DFT results

1. Pd<sub>2</sub>AgTe in Fm-3m, #225: r²SCAN+rVV10 formation energy -0.19 eV/atom